Simulation summary

DFT-PBEsol run on K2PdHg2Cl8 (space group C2/m) finished: calculated smallest direct gap = 1.768 eV
MACE-MPA-0 (machine-learned potential) run on Pt5Al6 (space group Immm, no. 71) finished: shear modulus (Hill average) = 46.77 GPa, Young's modulus (Hill average) = 128.3 GPa, Poisson's ratio (Hill average) = 0.371, longitudinal speed of sound in a polycrystal = 4.511 km/s, transverse speed of sound in a polycrystal = 2.041 km/s, elastic Debye temperature = 276.1 K